Within r2SCAN+rVV10, a film of orthorhombic BaSiN2(010) on orthorhombic CaTiO3(001) is found to have a work of separation of 0.570 J/m², a shortest distance across of 2.76 Å and an interface dipole of -2.00 eV.
Within r2SCAN+rVV10, a film of B2 PrMg(100) on rhombohedral La4Ti3O12(10-14), lattice match 2 is found to have a shortest distance across of 2.40 Å and an interface dipole of 0.522 eV.
Within HSE06+SOC, the ZnxCd1−xSe (x = 0.5)/Cd0.375Mg0.625S0.625Se0.375 heterojunction on InP(001) is found to have an electron barrier from the first layer into the second of 0.448 eV, a hole barrier from the first layer into the second of 0.747 eV, a calculated first layer's gap of 1.75 eV and a calculated second layer's gap of 2.95 eV.
a fcc Au(100)/cubic ZnGa2O4(110) stack, lattice match 4 was studied in r2SCAN+rVV10 with HSE06 band edges (remark: this method failed a lab check: a barrier's change between two metals on one substrate), where its electron barrier equals 1.03 eV and its hole barrier equals 3.39 eV.
Within r2SCAN+rVV10 with HSE06 band edges, a face-centered cubic Ag(111)/perovskite GdGaO3(100) stack (remark: this method failed a lab check: a barrier's change between two metals on one substrate; 4f levels left out) is found to have an electron barrier of 1.89 eV and a hole barrier of 3.94 eV.
Within r2SCAN+rVV10 with HSE06 band edges, cubic SrSe(100) on an orthorhombic PtF4(010) substrate is found to have a valence offset (film less substrate) of 0.611 eV and a conduction offset (film less substrate) of 0.249 eV.
R-3m RbYS2(11-20) on Ia-3 Gd2O3(110) was studied in r2SCAN+rVV10 with HSE06 band edges (remark: 4f levels left out), where its valence offset (film less substrate) equals 1.07 eV and its conduction offset (film less substrate) equals -1.11 eV.
a film of cubic ScAl3(100) on cubic AlSb(100) was studied in r2SCAN+rVV10 (remark: this method failed a lab check: work of separation), where its work of separation equals 1.33 J/m².